First-principles data

- orthorhombic LaBiGa2O6 (Imm2, orthorhombic): r²SCAN lowest Γ-point phonon frequency excluding acoustic modes (imaginary reported as negative) 51.33 cm^-1, average electronic part of the relative permittivity 5.309, n∞ (orientational average) 2.304
- trigonal In4Sb2S3 (P-3m1, trigonal): HSE06+D3(BJ) lowest Γ-point phonon frequency excluding acoustic modes (imaginary reported as negative) 28.31 cm^-1
- Y2Au2Te (P-6m2): GGA-PBEsol lowest Γ-point phonon frequency excluding acoustic modes (imaginary reported as negative) 42.02 cm^-1
- TiAgF6 (P-1), +1% biaxial strain in the (001) plane: HSE06 lowest Γ-point phonon frequency excluding acoustic modes (imaginary reported as negative) 48.47 cm^-1